## monoclinic HfO$_2$, Nb–S complex (NbHf–SO), charge -1, spin 1, on the O site with 3 Hf at a mean 2.08 Å, about C1 symmetry, nucleus: Hf with 6 O at 2.03 to 2.26 Å and 1 S at 2.53 Å, 3.48 Å from the atom with the most spin
DD-PBE0 on HSE06 geometries results
Voronoi atomic spin population ρ: 0.011 electrons

## 4H-SiC (P6$_3$mc), Mg–O complex (Mg$_{\mathrm{Si}}$–O$_{\mathrm{i}}$), 4H polytype, charge +1, spin 1/2, on the quasi-cubic site of Si, about C1 symmetry, nucleus: Si with 4 C at 1.86 to 1.90 Å, 1.87 Å from the atom with the most spin
r²SCAN on HSE06 geometries results
Voronoi atomic spin population ρ: 0.002 electrons